{"formula": "LiBeP", "sg": "P4/nmm", "case": "temperature: 600, doping: 20", "xc": "scattering in proportion to the density of states in r2SCAN with spin-orbit coupling", "Seebeck coefficient with 10²⁰ electrons per cm³ at 600 K, with scattering in proportion to the density of states [μV/K]": -64, "Seebeck coefficient with 10²⁰ holes per cm³ at 600 K, with scattering in proportion to the density of states [μV/K]": 219}
{"formula": "CaY2Co2", "sg": "R-3m", "xc": "DFT (PBEsol)", "lowest optical vibration at Γ [cm⁻¹]": 55, "highest vibration at Γ, without the longitudinal shift [cm⁻¹]": 266, "frequency of Ca in step with its own copies [cm⁻¹]": 80}
{"formula": "Ca3C3Cl2", "sg": "Cmcm", "xc": "hybrid DFT (HSE06)", "calculated band gap [eV]": 2.00}
{"formula": "Cu2IBr", "sg": "P3m1", "xc": "r2SCAN+D4", "holes' least distance to the next band, among the states near their edge [eV]": 0.00, "hole mass in the lightest direction [mₑ]": 1.42, "hole mass in the heaviest direction [mₑ]": 15.07, "holes' distance to the next band at their edge [eV]": 0.00, "mean hole mass within the layers [mₑ]": 1.42}
{"formula": "PbHfCl6", "sg": "P-31c", "xc": "r2SCAN+rVV10", "lowest optical vibration [cm⁻¹]": 30, "highest vibration at Γ, with the longitudinal shift [cm⁻¹]": 340}
{"formula": "Ti2SnO5", "sg": "P21/c", "xc": "DFT (r2SCAN)", "volume [Å³ per atom]": 12.9}
{"formula": "CuBr", "sg": "Fm-3m", "xc": "r2SCAN+rVV10", "largest Brillouin figure n⁷p²/ρv [10⁻⁹ m² s/kg]": 1131, "change of the mean refractive index with pressure [10⁻³ per GPa]": 12.06, "largest stress-optic coefficient [per TPa]": 50.2, "largest acousto-optic figure of merit for longitudinal sound [10⁻¹⁵ s³/kg]": 43.35}
{"formula": "Ti2MoSn", "sg": "Fm-3m", "xc": "DFT (r2SCAN)", "volume [Å³ per atom]": 17.1}
{"formula": "Ti2In5", "sg": "P4/mbm", "xc": "DFT (r2SCAN)", "largest atomic moment [μB]": 0.81, "magnetisation [T]": 0.00, "size of the spin polarisation at Fermi level [%]": 0.0, "lead of parallel spins over the best other order [meV per magnetic atom]": -14}
{"formula": "Hf2NbTe2", "sg": "I4/mmm", "xc": "DFT (r2SCAN)", "width of the hyperbolic range of photon energy [eV]": 0.00, "chroma C*": 2, "lightness L*": 69, "redness a*": 0.00, "yellowness b*": -2, "least plasma energy over polarisations [eV]": 2.17}
{"formula": "Ta2SeS3", "sg": "P-3m1", "xc": "DFT (r2SCAN)", "density [g/cm³]": 7.00, "energy above competing phases [meV/atom]": 24, "cohesive energy [eV/atom]": 5.66, "states at Fermi level [per eV per atom]": 0.45}
{"formula": "GaAl4Sb5O20", "sg": "I41md", "xc": "DFT (r2SCAN)", "energy of formation [eV per atom]": -2.21}